Calculations on Nb5Bi (Cmmm) with GGA-PBEsol (remark: without LO-TO splitting) yield a highest Γ-point phonon frequency of 230 cm⁻¹.

Calculations on RhSn2 (I4/mcm) with DFT-LDA (remark: doubtful: it includes the strain energy of another functional's geometry) yield an enthalpy of formation of -0.42 eV atom⁻¹.

With vdW-DF3-opt1, we obtain for a neutral Cu vacancy in Rh3Cu (I4/mmm) (32-atom cell, Cu-rich) (remark: doubtful: it includes the strain energy of another functional's geometry) a defect formation energy of 1.59 eV.

With PBEsol+D3, we obtain for a neutral As-on-Sb antisite (site 2 of 2) in Ga7PAs4Sb2 (C2) (28-site supercell) a calculated gap between the highest occupied and lowest unoccupied levels of 0.101 eV.

Calculations on Y3AlInN5 (Imm2) with rev-vdW-DF2 (remark: doubtful: it includes the strain energy of another functional's geometry) yield an alloy formation enthalpy from the Immm parent compounds Y3In2N5 and Y3Al2N5 of 2.568 meV/atom.

Calculations on V substituting for Ti in a sheet of HfTiSSe3 (1 in 6) with HSE yield a work function φ of 6.18 eV.

Calculations on a neutral O vacancy (site 1 of 3) in KCr3O8 (P-1) (36 atoms per supercell, pure elements as reference) with GGA-PBEsol (remark: doubtful: it relaxed to a cell whose proportions differ from the given one's by over 8%) yield a defect formation energy of 4.32 eV.

Calculations on Ti2RuRh (Fm-3m) with HSE yield a calculated E_gap of 0.00 eV.

With HSE, we obtain for Cu replacing Mg in Mg2AuAg (P4/mmm) (1 of 16 replaced) a density of states within about 0.4 eV of the Fermi energy of 0.242 states/eV per atom.

With GGA-PBEsol, we obtain for the (101) surface of BaMgAsH (P4/nmm) (11.9 Å film) a surface energy σ of 0.72 J m-2.

With PBEsol+DMFT, we obtain for a neutral Zr vacancy (site 2 of 2) in HfZr3V2N6 (P-1) (24-site supercell) a max. long-lived d moment (PM state) of 2.168 μB and a largest instantaneous d-shell magnetic moment of 2.536 μB.

Calculations on Mo2GaC MAX phase with r²SCAN yield a lattice parameter a of 3.067 Å and a c-axis lattice parameter of 13.03 Å. Measurements on it find a = 3.01, c = 13.18 Å (MAX phase).

Calculations on Au4GaSnSb2(100) surface (I4/mmm) (8.4 Å thin film) with HSE yield a work function φ of 4.44 eV.

Calculations on Bi replacing Pb in YCuPbS3 (Pnma) (1 of 8 replaced) with PBEsol0 yield a calculated gap between the highest occupied and lowest unoccupied levels of 1.263 eV, a M_tot per cell of 1 μB and a maximum spin magnetic moment on a single atom of 0.331 μB.

Calculations on a two-dimensional structure of W3MoS8 (Pm) (N = 2 layers) with TM (remark: doubtful) yield an electron affinity (EA) of 4.08 eV.

With r²SCAN, we obtain for HfZrZn2Ga4 (I4/mmm) a ΘD (elastic) of 378.4 K.